According to r2SCAN+rVV10, the etch step (*Si)2(*SiH)Si• + CF3I(g) → (*Si)2(*SiH)SiI + CF3(g) (the dangling bond taking I from CF3I) on Si(100)-(2×1):H with one H per dimer atom (cell area 1.18 nm²) has a change in outward dipole moment per cell after the reaction step and removal of any gaseous product, relative to the surface before the step of -0.11 e Å.

According to r2SCAN+rVV10, the etch step (*O)SiF3 + HF(g) → *OH + SiF4(g) (HF breaking the last Si-O back bond, with a neighbouring group of the surface as the proton's relay; once the site has reacted with 2 HF) on non-crystalline SiO2 with free OH at an areal density of 1.4 nm⁻² (at the Si atom initially coordinated to three F at 1.56, 1.57 and 1.58 Å and one O at 1.59 Å, breaking the 1.59 Å bond, 1.45 nm² supercell) (remark: one patch of a glass that a learned potential made; one site of one small amorphous model; the surface is metastable, as it has a lower form) has a change in outward dipole moment per cell after the reaction step and removal of any gaseous product, relative to the surface before the step of 0.41 e Å.